With GGA-PBEsol, we obtain for Ge2STe in Pmc21 a formation energy per atom of -0.05 eV/atom. Calculations on MnIrCoPb in F-43m with TPSS yield a net spin moment of 1.27 μB/atom. Calculations on Cs4TaNb3N8 in P-4 with GGA-PBEsol yield an absorption edge at α = 10 μm⁻¹ of 2.204 eV, a spectral reflectance at 589 nm of 32.03 %, an index of refraction n for 589 nm light of 3.586, an imaginary part of the refractive index at 589 nm of 0.267, an index of refraction n for 193 nm light of 2.213 and an imaginary part of the refractive index at 193 nm of 1.252. With HSE06+D3, we obtain for Hf2SnS2Se4 in P3m1 (at 2 GPa) a calculated direct band gap of 2.012 eV and a hole effective mass (harmonic mean over directions) of 0.280 m₀.